Relaxed structures from a DFT study of the etch step (*N)2SiCl2 + HF(g) → (*N)SiCl2F + *NH (HF breaking the Si-N back bond; once the site has reacted with 1 HCl; the site also has a dative bond to *NH2) on β-Si3N4(0001) with 6.0 Cl and 6.0 NH per nm²

They can include metastable forms, forms that only their symmetry keeps from distorting, and reference structures, such as a clean host or a free molecule. Many lattices were held, and may come from another functional. Learned potentials proposed many of the starting structures, and made any amorphous part.

A slab (10 Cl, 1 F, 29 H, 60 N and 45 Si atoms), relaxed in r2SCAN+rVV10 with the first 60 atoms held:
145
Lattice="13.1581 0 0 -6.5791 11.3953 0 0 0 25" pbc="T T F"
H 10.907 0.976 6
H 6.859 1.361 6
H 1.971 1.461 6
H 4.328 4.775 6
H 0.28 5.159 6
H 8.55 5.26 6
H -2.251 8.573 6
H 6.859 8.958 6
H 1.971 9.058 6
H 4.546 1.866 6.36
H -0.657 2.727 6.36
H 9.269 3.005 6.359
H -2.033 5.664 6.36
H 5.922 6.525 6.36
H 2.689 6.803 6.359
H 4.546 9.463 6.36
H -0.657 10.323 6.36
H -3.89 10.602 6.359
N 8.772 0 7.197
Si 10.487 0.212 7.197
Si 7.731 1.379 7.197
Si 1.52 2.207 7.197
N -0.203 2.392 7.197
N 4.609 2.426 7.197
N 8.752 2.779 7.197
N 2.193 3.798 7.197
Si 3.908 4.011 7.197
Si 1.152 5.177 7.197
Si 8.099 6.006 7.197
N -1.97 6.225 7.197
N 6.376 6.191 7.197
N 2.173 6.577 7.197
N -4.386 7.597 7.197
Si -2.672 7.809 7.197
Si 7.731 8.975 7.197
Si 1.52 9.804 7.197
N -0.203 9.989 7.197
N 4.609 10.023 7.197
N -4.406 10.375 7.197
N 4.386 0 8.649
N 10.985 1.02 8.649
N 1.97 1.372 8.649
N 6.783 1.406 8.649
Si 5.059 1.591 8.649
Si -1.152 2.42 8.649
Si 9.251 3.586 8.649
N -2.193 3.799 8.649
N 4.406 4.818 8.649
N 0.203 5.205 8.649
N 8.549 5.171 8.649
Si -1.52 5.389 8.649
Si 5.427 6.218 8.649
Si 2.672 7.384 8.649
N 4.386 7.597 8.649
N -2.173 8.617 8.649
N 1.97 8.969 8.649
N 6.782 9.003 8.649
Si 5.059 9.188 8.649
Si -1.152 10.017 8.649
Si -3.908 11.183 8.649
N 8.768 0.001 10.106
Si 10.485 0.205 10.093
Si 7.732 1.386 10.1
Si 1.502 2.212 10.091
N -0.221 2.407 10.091
N 4.631 2.428 10.099
N 8.758 2.788 10.097
Si 3.912 4.003 10.113
Si 1.156 5.183 10.123
Si 8.091 6.002 10.095
N -1.927 6.223 10.104
N 6.363 6.172 10.09
N 2.174 6.587 10.09
N -4.38 7.588 10.107
Si -2.66 7.801 10.101
Si 7.747 8.978 10.094
Si 1.511 9.806 10.096
N -0.213 9.99 10.097
N 4.619 10.019 10.091
N -4.38 10.367 10.092
N 2.195 3.801 10.17
N 2.002 1.337 11.443
N 10.972 1.02 11.542
Si -1.166 2.419 11.548
N 8.566 5.177 11.542
Si 5.422 6.219 11.546
Si 2.69 7.397 11.534
N -2.18 8.63 11.549
N 1.981 8.97 11.544
N 6.8 9.008 11.547
Si 5.085 9.193 11.545
N 6.782 1.405 11.556
Si 5.062 1.604 11.566
Si 9.257 3.597 11.553
N -2.186 3.808 11.638
N 4.374 4.824 11.581
N 0.244 5.175 11.618
Si -1.488 5.385 11.567
N 4.401 7.607 11.619
Si -1.15 10.018 11.561
Si -3.894 11.183 11.551
N 4.402 0.006 11.671
H 2.109 1.928 12.258
N 4.548 2.506 12.935
N 8.742 2.717 12.918
N -2.051 6.269 12.902
N 6.478 6.266 12.868
N 2.246 6.477 12.884
N -0.134 9.977 12.926
N 4.584 10.075 12.91
N -4.433 10.346 12.937
Si 10.456 0.211 12.98
Si 7.742 1.356 12.987
N -0.212 2.432 12.961
Si 8.142 6.045 12.969
Si -2.685 7.831 12.99
Si 7.745 8.974 12.993
Si 1.542 9.806 12.988
N 2.187 11.386 13.045
Si 3.932 4.08 13.082
Si 1.172 5.192 13.097
N -4.373 7.622 13.067
H 0.229 1.54 13.163
N 2.244 3.887 13.612
H 6.046 6.616 13.713
H 2.767 6.72 13.72
H 4.572 1.951 13.785
H -0.777 2.678 13.767
H 9.184 2.993 13.787
H -2.098 5.733 13.76
H 4.582 9.547 13.774
H -0.589 10.253 13.788
H -3.981 10.623 13.799
F 1.991 1.276 14.3
Cl 4.649 5.121 14.734
Cl 10.928 1.027 14.817
Cl 6.728 1.362 14.785
Cl 8.615 5.153 14.776
Cl 0.101 5.66 14.786
Cl -2.17 8.695 14.795
Cl 2.072 8.915 14.771
Cl 6.722 8.961 14.793
Si 2.015 2.757 14.896
Cl 0.404 2.84 16.115
Cl 3.572 2.569 16.203

A slab (10 Cl, 1 F, 29 H, 60 N and 45 Si atoms), relaxed in r2SCAN+rVV10 with the first 60 atoms held:
145
Lattice="13.1581 0 0 -6.5791 11.3953 0 0 0 25" pbc="T T F"
H 10.907 0.976 6
H 6.859 1.361 6
H 1.971 1.461 6
H 4.328 4.775 6
H 0.28 5.159 6
H 8.55 5.26 6
H -2.251 8.573 6
H 6.859 8.958 6
H 1.971 9.058 6
H 4.546 1.866 6.36
H -0.657 2.727 6.36
H 9.269 3.005 6.359
H -2.033 5.664 6.36
H 5.922 6.525 6.36
H 2.689 6.803 6.359
H 4.546 9.463 6.36
H -0.657 10.323 6.36
H -3.89 10.602 6.359
N 8.772 0 7.197
Si 10.487 0.212 7.197
Si 7.731 1.379 7.197
Si 1.52 2.207 7.197
N -0.203 2.392 7.197
N 4.609 2.426 7.197
N 8.752 2.779 7.197
N 2.193 3.798 7.197
Si 3.908 4.011 7.197
Si 1.152 5.177 7.197
Si 8.099 6.006 7.197
N -1.97 6.225 7.197
N 6.376 6.191 7.197
N 2.173 6.577 7.197
N -4.386 7.597 7.197
Si -2.672 7.809 7.197
Si 7.731 8.975 7.197
Si 1.52 9.804 7.197
N -0.203 9.989 7.197
N 4.609 10.023 7.197
N -4.406 10.375 7.197
N 4.386 0 8.649
N 10.985 1.02 8.649
N 1.97 1.372 8.649
N 6.783 1.406 8.649
Si 5.059 1.591 8.649
Si -1.152 2.42 8.649
Si 9.251 3.586 8.649
N -2.193 3.799 8.649
N 4.406 4.818 8.649
N 0.203 5.205 8.649
N 8.549 5.171 8.649
Si -1.52 5.389 8.649
Si 5.427 6.218 8.649
Si 2.672 7.384 8.649
N 4.386 7.597 8.649
N -2.173 8.617 8.649
N 1.97 8.969 8.649
N 6.782 9.003 8.649
Si 5.059 9.188 8.649
Si -1.152 10.017 8.649
Si -3.908 11.183 8.649
N 8.768 0.004 10.115
Si 10.483 0.189 10.09
Si 7.725 1.39 10.112
Si 1.526 2.205 10.098
N -0.205 2.389 10.088
N 4.614 2.414 10.101
N 8.761 2.786 10.088
N 2.2 3.793 10.106
Si 3.922 3.999 10.104
Si 1.169 5.18 10.092
Si 8.087 6.015 10.095
N -1.956 6.227 10.081
N 6.359 6.189 10.099
N 2.174 6.593 10.104
N -4.387 7.601 10.104
Si -2.67 7.812 10.107
Si 7.735 8.987 10.105
Si 1.5 9.807 10.105
N -0.221 9.987 10.101
N 4.617 10.009 10.099
N -4.409 10.392 10.098
Si -1.219 2.416 11.467
Si 9.253 3.618 11.526
N 0.214 5.158 11.55
N 8.554 5.187 11.542
Si -1.502 5.386 11.515
N 4.381 0.001 11.587
N 10.998 0.997 11.555
N 1.931 1.362 11.57
N 6.787 1.439 11.578
Si 5.062 1.583 11.573
N -2.182 3.804 11.571
N 4.397 4.805 11.566
Si 5.416 6.205 11.565
Si 2.667 7.423 11.559
N 4.386 7.599 11.641
N -2.174 8.601 11.571
N 1.951 8.992 11.569
N 6.8 9.013 11.569
Si 5.082 9.182 11.564
Si -1.171 10.01 11.571
Si -3.903 11.177 11.569
N 4.487 2.416 12.948
N 8.847 2.708 12.877
N -2.046 6.203 12.871
N 6.441 6.199 12.919
N 2.142 6.558 12.929
N 4.558 10.071 12.918
Si 10.413 0.196 12.987
Si 7.756 1.424 13.025
Si 1.608 2.229 13.011
N -0.21 2.413 12.955
N 2.174 3.818 13.047
Si 3.895 3.997 13.018
Si 1.171 5.199 12.985
Si 8.121 6.034 12.993
Si -2.665 7.768 13.022
Si 7.771 8.975 13.016
Si 1.473 9.836 13.018
N -0.194 10.032 12.956
N -4.386 10.332 12.958
N 8.734 0.012 13.067
N -4.373 7.603 13.062
H -0.535 1.627 13.54
H -0.473 3.211 13.551
H -2.001 5.696 13.746
H 4.483 1.819 13.796
H 9.16 3.089 13.762
H 5.983 6.446 13.789
H 2.6 6.823 13.793
H 4.553 9.539 13.781
H -0.687 10.407 13.789
H -3.803 10.56 13.784
Cl 10.995 1.051 14.789
Cl 1.669 1.4 14.842
Cl 6.945 1.719 14.849
Cl 4.369 4.923 14.777
Cl 0.109 5.122 14.759
Cl 8.615 5.131 14.779
Cl 2.028 8.961 14.801
Cl 6.72 8.96 14.79
Cl -2.045 8.313 14.866
Cl -2.193 11.364 15.099
H 4.295 1.542 16.252
F 4.23 2.392 16.683

A slab (10 Cl, 1 F, 29 H, 60 N and 45 Si atoms), relaxed in r2SCAN+rVV10 with the first 60 atoms held:
145
Lattice="13.1581 0 0 -6.5791 11.3953 0 0 0 25" pbc="T T F"
H 10.907 0.976 6
H 6.859 1.361 6
H 1.971 1.461 6
H 4.328 4.775 6
H 0.28 5.159 6
H 8.55 5.26 6
H -2.251 8.573 6
H 6.859 8.958 6
H 1.971 9.058 6
H 4.546 1.866 6.36
H -0.657 2.727 6.36
H 9.269 3.005 6.359
H -2.033 5.664 6.36
H 5.922 6.525 6.36
H 2.689 6.803 6.359
H 4.546 9.463 6.36
H -0.657 10.323 6.36
H -3.89 10.602 6.359
N 8.772 0 7.197
Si 10.487 0.212 7.197
Si 7.731 1.379 7.197
Si 1.52 2.207 7.197
N -0.203 2.392 7.197
N 4.609 2.426 7.197
N 8.752 2.779 7.197
N 2.193 3.798 7.197
Si 3.908 4.011 7.197
Si 1.152 5.177 7.197
Si 8.099 6.006 7.197
N -1.97 6.225 7.197
N 6.376 6.191 7.197
N 2.173 6.577 7.197
N -4.386 7.597 7.197
Si -2.672 7.809 7.197
Si 7.731 8.975 7.197
Si 1.52 9.804 7.197
N -0.203 9.989 7.197
N 4.609 10.023 7.197
N -4.406 10.375 7.197
N 4.386 0 8.649
N 10.985 1.02 8.649
N 1.97 1.372 8.649
N 6.783 1.406 8.649
Si 5.059 1.591 8.649
Si -1.152 2.42 8.649
Si 9.251 3.586 8.649
N -2.193 3.799 8.649
N 4.406 4.818 8.649
N 0.203 5.205 8.649
N 8.549 5.171 8.649
Si -1.52 5.389 8.649
Si 5.427 6.218 8.649
Si 2.672 7.384 8.649
N 4.386 7.597 8.649
N -2.173 8.617 8.649
N 1.97 8.969 8.649
N 6.782 9.003 8.649
Si 5.059 9.188 8.649
Si -1.152 10.017 8.649
Si -3.908 11.183 8.649
Si 10.495 0.197 10.095
Si 7.746 1.371 10.088
N -0.222 2.386 10.103
N 4.611 2.428 10.084
N 8.764 2.778 10.089
N 2.184 3.765 10.14
Si 3.897 4.008 10.094
Si 1.157 5.161 10.104
Si 8.091 6.013 10.095
N -1.952 6.223 10.091
N 6.368 6.184 10.089
N 2.168 6.573 10.086
N -4.384 7.602 10.108
Si -2.666 7.808 10.098
Si 7.739 8.992 10.101
Si 1.507 9.801 10.096
N -0.214 9.995 10.092
N 4.628 10.019 10.096
N -4.403 10.404 10.105
N 2.205 11.386 10.099
Si 1.505 2.17 10.174
N 6.804 1.376 11.529
Si 5.102 1.625 11.537
Si -1.221 2.438 11.498
Si 9.225 3.597 11.545
N 4.34 4.865 11.523
N 8.538 5.169 11.542
Si 5.413 6.211 11.537
Si 2.685 7.396 11.528
N -2.172 8.619 11.54
N 1.955 8.959 11.54
Si -1.165 10.026 11.55
N 4.405 0.042 11.617
N 10.986 1.01 11.568
N 10.945 3.821 11.617
N 0.214 5.16 11.574
Si -1.508 5.406 11.55
N 4.394 7.596 11.598
N 6.784 8.993 11.551
Si 5.067 9.174 11.551
Si -3.873 11.183 11.586
N 1.831 1.314 11.716
H 0.606 0.389 12.36
N 4.745 2.613 12.862
N 8.736 2.706 12.906
N 6.418 6.178 12.908
N -2.028 6.278 12.901
N 2.217 6.517 12.896
N -0.164 9.992 12.92
N 4.459 9.999 12.902
N -4.278 10.151 12.872
Si 10.424 0.169 12.988
Si 7.73 1.35 12.982
N -0.247 2.537 12.993
Si 3.893 4.056 12.983
Si 1.202 5.19 13.006
Si 8.093 5.986 12.995
Si -2.713 7.826 12.984
Si 7.746 8.909 12.984
Si 1.511 9.798 12.985
N 2.16 11.376 13.031
F 0.075 0.097 13.133
N 2.195 3.786 13.139
N 8.761 7.544 13.064
Si 1.588 2.201 13.436
H -0.471 3.421 13.459
H -0.696 1.885 13.653
H 4.801 2.102 13.735
H 9.163 2.994 13.779
H -2.053 5.753 13.767
H 5.953 6.426 13.773
H 2.645 6.817 13.764
H 4.544 9.496 13.777
H -0.624 10.252 13.786
H -3.9 10.47 13.758
Cl 3.058 1.023 14.528
Cl 10.884 1.032 14.802
Cl 6.749 1.353 14.794
Cl 4.391 4.932 14.792
Cl 8.588 5.096 14.791
Cl 0.155 5.412 14.756
Cl -2.178 8.638 14.804
Cl 1.988 8.925 14.793
Cl 6.716 8.935 14.769
Cl 0.736 2.35 15.491

A slab (10 Cl, 1 F, 29 H, 60 N and 45 Si atoms), relaxed in r2SCAN+rVV10 with the first 60 atoms held:
145
Lattice="13.1581 0 0 -6.5791 11.3953 0 0 0 25" pbc="T T F"
H 10.907 0.976 6
H 6.859 1.361 6
H 1.971 1.461 6
H 4.328 4.775 6
H 0.28 5.159 6
H 8.55 5.26 6
H -2.251 8.573 6
H 6.859 8.958 6
H 1.971 9.058 6
H 4.546 1.866 6.36
H -0.657 2.727 6.36
H 9.269 3.005 6.359
H -2.033 5.664 6.36
H 5.922 6.525 6.36
H 2.689 6.803 6.359
H 4.546 9.463 6.36
H -0.657 10.323 6.36
H -3.89 10.602 6.359
N 8.772 0 7.197
Si 10.487 0.212 7.197
Si 7.731 1.379 7.197
Si 1.52 2.207 7.197
N -0.203 2.392 7.197
N 4.609 2.426 7.197
N 8.752 2.779 7.197
N 2.193 3.798 7.197
Si 3.908 4.011 7.197
Si 1.152 5.177 7.197
Si 8.099 6.006 7.197
N -1.97 6.225 7.197
N 6.376 6.191 7.197
N 2.173 6.577 7.197
N -4.386 7.597 7.197
Si -2.672 7.809 7.197
Si 7.731 8.975 7.197
Si 1.52 9.804 7.197
N -0.203 9.989 7.197
N 4.609 10.023 7.197
N -4.406 10.375 7.197
N 4.386 0 8.649
N 10.985 1.02 8.649
N 1.97 1.372 8.649
N 6.783 1.406 8.649
Si 5.059 1.591 8.649
Si -1.152 2.42 8.649
Si 9.251 3.586 8.649
N -2.193 3.799 8.649
N 4.406 4.818 8.649
N 0.203 5.205 8.649
N 8.549 5.171 8.649
Si -1.52 5.389 8.649
Si 5.427 6.218 8.649
Si 2.672 7.384 8.649
N 4.386 7.597 8.649
N -2.173 8.617 8.649
N 1.97 8.969 8.649
N 6.782 9.003 8.649
Si 5.059 9.188 8.649
Si -1.152 10.017 8.649
Si -3.908 11.183 8.649
N 8.771 -0.001 10.104
Si 10.487 0.205 10.097
Si 7.736 1.383 10.098
Si 1.513 2.209 10.095
N -0.214 2.387 10.097
N 4.617 2.419 10.097
N 8.754 2.789 10.096
N 2.192 3.799 10.105
Si 3.909 4.004 10.097
Si 1.157 5.183 10.097
Si 8.092 6.008 10.098
N -1.96 6.217 10.097
N 6.365 6.186 10.097
N 2.176 6.588 10.097
N -4.385 7.597 10.102
Si -2.669 7.802 10.098
Si 7.736 8.98 10.098
Si 1.512 9.805 10.098
N -0.214 9.985 10.097
N 4.619 10.016 10.097
N -4.405 10.387 10.096
N 10.965 1.027 11.549
N 1.986 1.384 11.548
N 6.785 1.388 11.55
N 4.388 4.825 11.549
N 0.206 5.185 11.548
N 8.562 5.182 11.549
N -2.189 8.622 11.549
N 1.985 8.981 11.55
N 6.787 8.987 11.549
Si 5.069 1.586 11.556
Si -1.163 2.412 11.553
Si 9.246 3.596 11.556
N 10.964 3.798 11.644
Si -1.511 5.385 11.556
Si 5.42 6.211 11.556
Si 2.672 7.396 11.556
N 4.387 7.597 11.643
Si 5.071 9.185 11.557
Si -1.159 10.009 11.557
Si -3.909 11.191 11.556
N -2.193 11.394 11.645
N -0.144 2.39 12.918
N 4.576 2.478 12.921
N 8.719 2.726 12.921
N 6.436 6.186 12.921
N -1.998 6.277 12.922
N 2.143 6.524 12.92
N -0.14 9.987 12.921
N 4.58 10.078 12.92
N -4.437 10.324 12.922
Si 10.465 0.219 12.992
Si 7.736 1.355 12.991
Si 1.534 2.227 12.981
Si 3.887 4.018 12.99
Si 1.157 5.157 12.987
Si 8.116 6.021 12.992
Si -2.694 7.815 12.991
Si 7.733 8.953 12.996
Si 1.539 9.819 12.993
N 8.772 0 13.06
N 2.193 3.799 13.061
N -4.386 7.597 13.054
H 4.608 1.96 13.791
H -0.612 2.621 13.786
H 9.175 2.992 13.786
H -2.013 5.744 13.783
H 5.982 6.464 13.784
H 2.592 6.796 13.787
H 4.611 9.561 13.791
H -0.6 10.239 13.789
H -3.958 10.564 13.782
Cl 10.968 1.097 14.793
Cl 2.026 1.346 14.798
Cl 6.724 1.351 14.793
Cl 4.385 4.891 14.794
Cl 0.146 5.147 14.79
Cl 8.63 5.149 14.792
Cl -2.197 8.699 14.79
Cl 2.05 8.945 14.792
Cl 6.725 8.949 14.789
H 0.72 2.664 16.558
F 6.8 10.968 17.314
H 0.028 0.474 17.456
Cl -0.118 2.675 17.536

A slab (10 Cl, 1 F, 29 H, 60 N and 45 Si atoms), relaxed in r2SCAN+rVV10 with the first 60 atoms held:
145
Lattice="13.1581 0 0 -6.5791 11.3953 0 0 0 25" pbc="T T F"
H 10.907 0.976 6
H 6.859 1.361 6
H 1.971 1.461 6
H 4.328 4.775 6
H 0.28 5.159 6
H 8.55 5.26 6
H -2.251 8.573 6
H 6.859 8.958 6
H 1.971 9.058 6
H 4.546 1.866 6.36
H -0.657 2.727 6.36
H 9.269 3.005 6.359
H -2.033 5.664 6.36
H 5.922 6.525 6.36
H 2.689 6.803 6.359
H 4.546 9.463 6.36
H -0.657 10.323 6.36
H -3.89 10.602 6.359
N 8.772 0 7.197
Si 10.487 0.212 7.197
Si 7.731 1.379 7.197
Si 1.52 2.207 7.197
N -0.203 2.392 7.197
N 4.609 2.426 7.197
N 8.752 2.779 7.197
N 2.193 3.798 7.197
Si 3.908 4.011 7.197
Si 1.152 5.177 7.197
Si 8.099 6.006 7.197
N -1.97 6.225 7.197
N 6.376 6.191 7.197
N 2.173 6.577 7.197
N -4.386 7.597 7.197
Si -2.672 7.809 7.197
Si 7.731 8.975 7.197
Si 1.52 9.804 7.197
N -0.203 9.989 7.197
N 4.609 10.023 7.197
N -4.406 10.375 7.197
N 4.386 0 8.649
N 10.985 1.02 8.649
N 1.97 1.372 8.649
N 6.783 1.406 8.649
Si 5.059 1.591 8.649
Si -1.152 2.42 8.649
Si 9.251 3.586 8.649
N -2.193 3.799 8.649
N 4.406 4.818 8.649
N 0.203 5.205 8.649
N 8.549 5.171 8.649
Si -1.52 5.389 8.649
Si 5.427 6.218 8.649
Si 2.672 7.384 8.649
N 4.386 7.597 8.649
N -2.173 8.617 8.649
N 1.97 8.969 8.649
N 6.782 9.003 8.649
Si 5.059 9.188 8.649
Si -1.152 10.017 8.649
Si -3.908 11.183 8.649
N 8.758 0.011 10.104
Si 10.473 0.205 10.088
Si 7.725 1.4 10.103
Si 1.525 2.226 10.071
N -0.209 2.373 10.121
N 4.613 2.429 10.085
N 8.77 2.789 10.103
Si 3.903 4.015 10.116
Si 1.15 5.219 10.131
Si 8.086 5.986 10.106
N 6.353 6.144 10.11
N -1.977 6.201 10.102
N 2.192 6.597 10.083
N 8.764 7.576 10.101
Si -2.677 7.791 10.096
Si 7.737 8.959 10.091
Si 1.51 9.81 10.094
N -0.216 9.979 10.1
N 4.619 10.028 10.088
N -4.39 10.35 10.078
N 2.179 3.813 10.157
N 2.074 1.332 11.419
Si 2.711 7.417 11.519
N 1.998 8.991 11.536
N 6.79 8.989 11.539
Si 5.083 9.195 11.542
Si -3.867 11.132 11.527
N 10.945 1.016 11.554
N 6.759 1.441 11.553
Si 5.04 1.607 11.556
Si -1.159 2.365 11.574
Si 9.278 3.584 11.568
N 4.318 4.82 11.598
N 8.587 5.166 11.552
N 0.218 5.313 11.584
Si -1.5 5.392 11.573
Si 5.398 6.186 11.573
N 4.418 7.613 11.607
N -2.204 8.613 11.551
Si -1.151 9.986 11.567
N -2.143 3.769 11.675
N -2.165 11.383 11.659
H 2.588 1.937 12.066
H 0.799 1.417 12.381
N -0.002 1.864 12.937
N 4.35 2.478 12.863
N 8.741 2.714 12.927
N 6.437 6.169 12.917
N -2.036 6.258 12.938
N 2.285 6.529 12.867
N -0.146 9.918 12.938
N 4.584 10.099 12.904
N -4.465 10.333 12.902
N 8.71 0.005 13.032
Si 10.389 0.203 12.977
Si 7.702 1.381 12.993
Si 8.117 6.008 12.992
N 8.759 7.59 13.047
Si -2.707 7.808 13.002
Si 7.73 8.947 12.986
Si 1.533 9.8 12.989
Si 3.703 4.05 13.059
Si 1.038 5.402 13.144
H -0.423 1.084 13.447
N 1.985 3.95 13.406
H 4.195 1.885 13.675
H 2.706 6.864 13.726
H 9.18 2.991 13.798
F -0.366 4.085 13.755
H -1.97 5.75 13.814
H 5.971 6.325 13.804
H 4.579 9.561 13.764
H -0.606 10.183 13.802
H -4.081 10.681 13.774
Si 0.874 2.898 14.204
Cl 6.62 1.409 14.733
Cl 10.888 1.083 14.778
Cl 4.445 4.846 14.82
Cl 8.61 5.142 14.797
Cl -2.256 8.726 14.791
Cl 2.181 9.02 14.779
Cl 6.713 8.964 14.78
Cl 2.226 1.327 14.852
Cl 0.358 6.313 14.912
Cl 0.157 3.055 16.136

A slab (10 Cl, 1 F, 29 H, 60 N and 45 Si atoms), relaxed in r2SCAN+rVV10 with the first 60 atoms held:
145
Lattice="13.1581 0 0 -6.5791 11.3953 0 0 0 25" pbc="T T F"
H 10.907 0.976 6
H 6.859 1.361 6
H 1.971 1.461 6
H 4.328 4.775 6
H 0.28 5.159 6
H 8.55 5.26 6
H -2.251 8.573 6
H 6.859 8.958 6
H 1.971 9.058 6
H 4.546 1.866 6.36
H -0.657 2.727 6.36
H 9.269 3.005 6.359
H -2.033 5.664 6.36
H 5.922 6.525 6.36
H 2.689 6.803 6.359
H 4.546 9.463 6.36
H -0.657 10.323 6.36
H -3.89 10.602 6.359
N 8.772 0 7.197
Si 10.487 0.212 7.197
Si 7.731 1.379 7.197
Si 1.52 2.207 7.197
N -0.203 2.392 7.197
N 4.609 2.426 7.197
N 8.752 2.779 7.197
N 2.193 3.798 7.197
Si 3.908 4.011 7.197
Si 1.152 5.177 7.197
Si 8.099 6.006 7.197
N -1.97 6.225 7.197
N 6.376 6.191 7.197
N 2.173 6.577 7.197
N -4.386 7.597 7.197
Si -2.672 7.809 7.197
Si 7.731 8.975 7.197
Si 1.52 9.804 7.197
N -0.203 9.989 7.197
N 4.609 10.023 7.197
N -4.406 10.375 7.197
N 4.386 0 8.649
N 10.985 1.02 8.649
N 1.97 1.372 8.649
N 6.783 1.406 8.649
Si 5.059 1.591 8.649
Si -1.152 2.42 8.649
Si 9.251 3.586 8.649
N -2.193 3.799 8.649
N 4.406 4.818 8.649
N 0.203 5.205 8.649
N 8.549 5.171 8.649
Si -1.52 5.389 8.649
Si 5.427 6.218 8.649
Si 2.672 7.384 8.649
N 4.386 7.597 8.649
N -2.173 8.617 8.649
N 1.97 8.969 8.649
N 6.782 9.003 8.649
Si 5.059 9.188 8.649
Si -1.152 10.017 8.649
Si -3.908 11.183 8.649
N 8.772 0.003 10.103
Si 10.489 0.206 10.094
Si 7.737 1.389 10.096
Si 1.502 2.213 10.095
N -0.22 2.404 10.086
N 4.633 2.427 10.086
N 8.757 2.795 10.1
Si 3.916 4.002 10.119
Si 1.158 5.186 10.119
Si 8.086 6.003 10.097
N -1.93 6.222 10.102
N 6.356 6.172 10.098
N 2.177 6.589 10.094
N 8.772 7.588 10.108
Si -2.666 7.798 10.099
Si 7.741 8.979 10.098
Si 1.515 9.809 10.094
N -0.21 9.981 10.093
N 4.618 10.017 10.093
N -4.388 10.369 10.095
N 2.197 3.802 10.178
N 10.974 1.024 11.542
N 2.011 1.342 11.451
N 6.784 1.398 11.545
Si 5.066 1.571 11.53
Si -1.161 2.421 11.546
Si 2.679 7.405 11.542
N -2.184 8.622 11.549
N 1.983 8.981 11.545
Si 9.253 3.605 11.559
N -2.187 3.809 11.64
N 4.379 4.812 11.604
N 0.244 5.186 11.607
N 8.553 5.186 11.552
Si -1.49 5.386 11.565
Si 5.413 6.217 11.558
N 4.393 7.607 11.63
N 6.798 9.02 11.556
Si 5.079 9.195 11.552
Si -1.145 10 11.556
Si -3.894 11.183 11.551
N -2.177 11.375 11.644
H 2.181 1.947 12.249
N 4.488 2.429 12.868
N -0.166 2.473 12.917
N 8.73 2.725 12.919
N -2.061 6.271 12.899
N 6.457 6.276 12.892
N 2.208 6.506 12.902
N -0.132 9.976 12.922
N 4.575 10.08 12.914
Si 10.462 0.226 12.987
Si 7.734 1.361 12.986
Si 8.127 6.061 12.977
Si -2.692 7.83 12.99
Si 7.739 8.999 13.007
Si 1.546 9.818 12.991
N -4.457 10.394 12.964
N 8.769 0.003 13.057
H 0.355 1.631 13.131
Si 3.965 4.01 13.089
Si 1.174 5.181 13.083
N -4.384 7.641 13.068
H 4.408 1.846 13.693
N 2.288 3.939 13.673
H -2.136 5.721 13.745
H 6.024 6.628 13.737
H 2.746 6.728 13.734
H -0.662 2.749 13.754
H 9.176 2.993 13.789
H 4.572 9.554 13.78
H -0.587 10.266 13.78
H -3.958 10.636 13.814
Cl 10.972 1.07 14.796
Cl 6.694 1.371 14.763
Cl 4.908 4.726 14.782
Cl 8.623 5.173 14.778
Cl 0.017 5.488 14.766
Cl -2.174 8.7 14.792
Cl 2.065 8.929 14.779
Cl 6.715 8.973 14.805
Si 2.017 3.251 15.24
Cl 3.109 1.528 15.538
F 0.552 2.694 15.471
Cl 2.384 4.41 16.863
